First-principles data

| Crystal | Space group | System | Method | Remark | Result |
|---|---|---|---|---|---|
| tetragonal InZrLu₂O | P4/mmm | - | WC | - | density of states within about 0.2 eV of the Fermi energy 0.648 states/eV per atom |
| trigonal MoPtTe$_4$ | P$\bar{3}$m1 | - | rSCAN | - | density of states within about 0.2 eV of the Fermi energy 0.340 states/eV per atom; spin polarization near the Fermi level 65.18 %; maximum spin magnetic moment on a single atom 2.372 μB |
| hexagonal RuNi$_2$Cu | P$\bar{6}$m2 | (11$\bar{2}$0) biaxial strain, ε = +0.5% | LDA | - | density of states within about 0.2 eV of the Fermi energy 1.075 states/eV per atom; mean carrier speed at the Fermi energy 3.196 10⁵ m/s |
| tetragonal CaPtSiGe$_2$ | I4mm | - | AM05 | - | density of states within about 0.2 eV of the Fermi energy 0.324 states/eV per atom |
| Hf2Ta2Al3 | P6/mmm | - | r²SCAN | - | density of states within about 0.2 eV of the Fermi energy 0.617 states/eV per atom |
| tetragonal Ag$_2$RhCu | P4mm | - | MS1 | - | density of states within about 0.2 eV of the Fermi energy 0.696 states/eV per atom; mean carrier speed at the Fermi energy 4.181 10⁵ m/s; spin polarization near the Fermi level -41.76 %; maximum spin magnetic moment on a single atom 0.667 μB |
| tetragonal ZrGeSb | P4/nmm | - | r2SCAN+SOC | - | density of states within about 0.2 eV of the Fermi energy 0.329 states/eV per atom |
| tetragonal V$_4$CrMn | P4/mmm | - | HSEsol | - | density of states within about 0.2 eV of the Fermi energy 0.534 states/eV per atom |
| rhombohedral Ge$_2$S$_3$ | R$\bar{3}$m | - | r2SCAN+rVV10+SOC | - | density of states within about 0.2 eV of the Fermi energy 0.292 states/eV per atom |
| SrMo2Si2C | P4/mmm | - | HSE06 | - | density of states within about 0.2 eV of the Fermi energy 0.274 states/eV per atom; modulus of rigidity (Hill average) 115.3 GPa; Young's modulus (Voigt–Reuss–Hill average) 277.8 GPa; C$_{11}$ 393.6 GPa; C$_{12}$ 80.71 GPa; C$_{13}$ 64.71 GPa |
| rhombohedral SrCu | R$\bar{3}$m | -3% strain applied along the [0001] axis | HSE06 | - | density of states within about 0.2 eV of the Fermi energy 0.461 states/eV per atom; mean carrier speed at the Fermi energy 6.095 10⁵ m/s; E$_{strain}$ 2.847 meV per atom; longitudinal stress in uniaxial tension (+) or compression (−) -1.004 GPa |
| tetragonal TiW$_3$ | P4/mmm | - | LDA | - | density of states within about 0.2 eV of the Fermi energy 0.820 states/eV per atom; mean carrier speed at the Fermi energy 5.364 10⁵ m/s |
| face-centered cubic Au | - | -3% strain applied along the [001] axis | HSE06 | - | density of states within about 0.2 eV of the Fermi energy 0.234 states/eV per atom; mean carrier speed at the Fermi energy 16.38 10⁵ m/s; E$_{strain}$ 2.126 meV per atom; longitudinal stress in uniaxial tension (+) or compression (−) -1.204 GPa |
| CaCo2Ge2 | I4/mmm | on the lattice of BaCo2Ge2 | r²SCAN | - | density of states within about 0.2 eV of the Fermi energy 0.352 states/eV per atom |
| hexagonal BaRh$_3$Al$_2$ | P6/mmm | - | HISS | doubtful: differences from other cells or methods may come from unequal k-meshes, smearings or other settings | density of states within about 0.2 eV of the Fermi energy 0.278 states/eV per atom |
| ErSeF | P4/nmm | - | r²SCAN | - | density of states within about 0.2 eV of the Fermi energy 1.798 states/eV per atom; spin polarization near the Fermi level -83.94 %; maximum spin magnetic moment on a single atom 2.778 μB |
| tetragonal FeSi$_2$ | - | (001) biaxial strain, ε = -1.6% | PBEsol | - | density of states within about 0.2 eV of the Fermi energy 0.377 states/eV per atom; mean carrier speed at the Fermi energy 2.709 10⁵ m/s; E$_{strain}$ 8.221 meV per atom; avg. in-plane stress (+ = tension) -6.913 GPa |
| tetragonal MgYScCo$_2$ | I$\bar{4}$m2 | - | mBEEF | - | density of states within about 0.2 eV of the Fermi energy 0.552 states/eV per atom |
| tetragonal Au$_3$ZnGa$_2$ | P4/mmm | constrained to the Ir$_3$ZnGa$_2$ lattice | HSE06 | - | density of states within about 0.2 eV of the Fermi energy 0.167 states/eV per atom |
| orthorhombic VMoSiGe | Pmm2 | - | OFR2 | - | density of states within about 0.2 eV of the Fermi energy 0.663 states/eV per atom |
| rhombohedral PdAl$_4$Si | R$\bar{3}$m | - | HSE06 | - | density of states within about 0.2 eV of the Fermi energy 0.223 states/eV per atom |
| cubic HfCu$_4$Zn | F$\bar{4}$3m | - | HSE06 | - | density of states within about 0.2 eV of the Fermi energy 0.120 states/eV per atom; modulus of rigidity (Hill average) 67.30 GPa; Young's modulus (Voigt–Reuss–Hill average) 172.8 GPa; C$_{11}$ 203.2 GPa; C$_{12}$ 98.18 GPa; C$_{44}$ 79.43 GPa |
| hexagonal MoN | P6$_3$/mmc | - | rev-vdW-DF2 | - | density of states within about 0.2 eV of the Fermi energy 0.387 states/eV per atom |
| Hf2GaC | R3m | - | r2SCAN+SOC | - | density of states within about 0.2 eV of the Fermi energy 0.243 states/eV per atom; mean carrier speed at the Fermi energy 6.386 10⁵ m/s; total-energy difference E − E_P63/mmc 37.14 meV per atom |